Compound  Symmetry  Method  Volume per atom [A^3/atom]
KNCO  R3m  WC  20